Calculated properties

| crystal | space group | system | method | remark | result |
|---|---|---|---|---|---|
| monoclinic FeAsO4 | P21/c | (001)-oriented surface, film thickness 11.0 Å | PBEsol+DMFT | not the ground state | max. long-lived d moment (PM state) 4.702 μ_B; largest instantaneous d-shell magnetic moment 4.730 μ_B |
| Ag4Al7 | C2/m | (001)-oriented surface, film thickness 19.7 Å | DFT (r2SCAN) | - | γ_surf 1.04 J/m^2 |
| ordered Cs0.5Na0.5CdSb | P-3m1 | (11-20)-oriented surface, film thickness 7.3 Å | MACE-MPA-0 (machine-learned potential) | - | γ_surf 0.38 J/m^2 |
| MgGaVS3Se | Cm | - | AM05 | - | largest local magnetic moment (spin contribution) 1.713 μ_B |
| TaNbFe2B2 | Amm2 | Cu substituting for Fe (next to 1 B, 4 Fe, 1 Nb and 4 Ta), 1 in 10 | DFT (r2SCAN) | - | N(E) within ~0.4 eV of EF 0.349 states/eV per atom; spin polarization near EF -19.54 %; total spin magnetic moment of the cell 19.2 μ_B; largest local magnetic moment (spin contribution) 2.635 μ_B |
| K2NbCl6 | P4/mnc | - | DFT (LDA) | - | N(E) within ~0.4 eV of EF 0.786 states/eV per atom |
| Y2CoAg | P4/mmm | - | DFT (r2SCAN) | - | N(E) within ~0.4 eV of EF 0.586 states/eV per atom; spin polarization near EF 12.11 %; largest local magnetic moment (spin contribution) 1.381 μ_B |
| IrRh2Pt | P4/mmm | (110)-oriented surface, film thickness 7.6 Å | HSEsol+SOC | - | calculated band gap 0.00 eV |
| Ag2W2O7 | P-1 | - | hybrid DFT (HSE06) | - | calculated max. energy gap near EF 3.679 eV; calculated electronic gap between occupied and empty levels 3.679 eV |
| LaAg2O4 | C2/c | neutral Ag on the La site, 28-atom simulation cell, with respect to the elemental phases | SevenNet-l3i5 (machine-learned potential) | - | E_f 9.49 eV |
| Sc2BiSe | R-3m | - | vdW-DF2 | - | N(E) within ~0.4 eV of EF 0.561 states/eV per atom |
| Mg14CuAl | P-6m2 | - | DFT (LDA) | - | N(E) within ~0.4 eV of EF 0.301 states/eV per atom |